Calculated properties

According to r2SCAN with HSE06 band edges, an As substitutional on O in corundum (Al<sub>2</sub>O<sub>3</sub>) (remark: the host's gap may be too narrow; this method missed its lab check) has a trap level E<sub>t</sub> − E<sub>v</sub> (+/0) of 3.78 eV, a trap depth E<sub>c</sub> − E<sub>t</sub> (+/0) of 4.33 eV, a trap level E<sub>t</sub> − E<sub>v</sub> (0/-) of 4.83 eV and a trap depth E<sub>c</sub> − E<sub>t</sub> (0/-) of 3.28 eV.
According to DD-r2SCAN, an O-site vacancy next to a F substitutional on O in polar orthorhombic HfO<sub>2</sub> (space group #29) (in its lowest form at each charge) (remark: not checked against measurements) has a trap level E<sub>t</sub> − E<sub>v</sub> (+/0) of 5.52 eV, a pressure coefficient of ε(+1/0) − E<sub>V</sub> of 5 meV/GPa and a pressure derivative of the (+1/0) level depth below the conduction-band minimum of 6 meV/GPa.